amorphous phase of In-Ga-Zn-O with 3:2:1 cation stoichiometry, In atom (with a share of the trapped electrons; neighbours O at 2.04, 2.08, 2.18 and 2.24 Å; H at 2.27 Å; nearest metal In at 2.97 Å; 2.27 Å from the defect) at an O vacancy holding one H (charge -1; as H on metal; the missing O was bonded to 1 In, 2 Ga and 1 Zn; nearest metals Ga at 1.8 Å, Ga at 2.2 Å, In at 2.5 Å, Ga at 3.0 Å and Zn at 3.2 Å) by r²SCAN (remark: not checked against measurements; a learned potential made the glass; it may ionize in a larger cell; metals trap two of the electrons, and in HSE06 such forms are almost never as stable as charge +1; includes a lasting rearrangement of the glass; without the cell's charged background, about 0.2 eV higher per unit of positive charge; with the core hole its sign may differ) -> In 1s BE shift (initial state only) vs. mean In BE of the defect-free film 0.32 eV, initial-state contribution to the In 1s binding energy shift, referenced to the same atom with no defect present 0.35 eV
In-Zn-O in the amorphous phase (In:Zn at. ratio 2:1), In atom (with a share of the trapped electrons; neighbours O at 2.11, 2.16, 2.23 and 2.54 Å; nearest metal In at 2.87 Å; 1.7 Å from the defect) at an O vacancy (charge 0; the missing O was bonded to 3 In; nearest metals In at 1.7 Å, In at 2.1 Å, In at 3.4 Å, In at 3.6 Å and In at 3.8 Å) by r²SCAN (remark: not checked against measurements; a learned potential made the glass; it may ionize in a larger cell; with the core hole its sign may differ) -> In 1s BE shift (initial state only) vs. mean In BE of the defect-free film 0.20 eV, initial-state contribution to the In 1s binding energy shift, referenced to the same atom with no defect present 0.05 eV